Computed values

compound; system; theory; remark; result
Si(111):H (1 H per top Si); etch step (*Si)GeHCl2 + HF(g) + H2O(g) → *SiH + GeHCl2F(g) + H2O(g) (HF breaking the last Ge-Si back bond, with H2O as the proton's relay), 1.15 nm² cell; r²SCAN+rVV10; its k-points omit Γ, so the gap may be too wide; "highest occupied level of the slab (before the step, relative to vacuum) -5.54 eV; lowest unoccupied level of the slab (before the step, relative to vacuum) -4.11 eV; highest occupied level of the slab (after the step, with any gaseous product gone, relative to vacuum) -5.05 eV"
α-cristobalite SiO₂(101) at a hydroxyl coverage of 4.9 nm⁻² (one OH per silanol Si); reaction O-H* + SiH3(NMe2) → O-SiH3* + HNMe2 (first ligand exchange), 1.63 nm² cell; r²SCAN+rVV10; -; "highest occupied level of the slab (after the step, with any gaseous product gone, relative to vacuum) -7.95 eV; lowest unoccupied level of the slab (after the step, with any gaseous product gone, relative to vacuum) -1.44 eV; change in the cell's outward dipole (after the step, with any gaseous product gone, from the surface before the step) 0.21 e Å"
β-phase Si₃N₄ (10-10) surface functionalized with NH₂ at 4.5 groups/nm² and NH at 4.5 groups/nm²; etch step (*N)3Si(NH2) + H2O(g) → (*N)3Si(OH) + NH3(g) (H2O replacing NH2), 1.32 nm² cell; r²SCAN+rVV10; -; "highest occupied level of the slab (before the step, relative to vacuum) -4.84 eV; lowest unoccupied level of the slab (before the step, relative to vacuum) -0.72 eV; highest occupied level of the slab (after the step, with any gaseous product gone, relative to vacuum) -4.90 eV; lowest unoccupied level of the slab (after the step, with any gaseous product gone, relative to vacuum) -0.82 eV"
amorphous HfO₂ with 6.7 × 10¹⁴ OH cm⁻² originally, after conversion of 5.0 × 10¹⁴ cm⁻² of them to Cl; 1.20 nm² cell; HSE06//r²SCAN+rVV10; "a rebuilt layer, which a real surface needn't reach; one patch of a glass that a learned potential made"; "highest occupied level of the slab (relative to vacuum) -8.32 eV; lowest unoccupied level of the slab (relative to vacuum) -3.02 eV"
(0001) surface of fluorinated α-Al₂O₃, 10.2 F atoms/nm²; in a rebuilt form of the surface, 1.37 nm² cell; HSE06-D3(BJ)//r²SCAN+rVV10; "the starting site has a lower form; the surface has many rebuilt forms, and lower ones may exist"; "highest occupied level of the slab (relative to vacuum) -10.26 eV; lowest unoccupied level of the slab (relative to vacuum) -3.06 eV"
hydrogen-passivated Si₀.₅Ge₀.₅(100)-(2×1) surface with a single H on every dimer atom; full inhibitor layer of (dimethylamino)trimethylsilane (bound by SiMe3(NMe2) + H* → SiC3H9* + C2H7N), 1.22 nm² cell, 2.4 molecules per nm²; r²SCAN+rVV10; this layer may not form; "highest occupied level of the slab (relative to vacuum) -4.31 eV; lowest unoccupied level of the slab (relative to vacuum) -2.64 eV"
Ge(111), with one H on each top Ge atom; "etch step (*Ge)GeF3 + HF(g) → *GeH + GeF4(g) (HF breaking the last Ge-Ge back bond; once the site has reacted with 2 HF), 1.25 nm² cell"; r²SCAN+rVV10; its k-points omit Γ, so the gap may be too wide; "highest occupied level of the slab (before the step, relative to vacuum) -5.44 eV; lowest unoccupied level of the slab (before the step, relative to vacuum) -3.98 eV"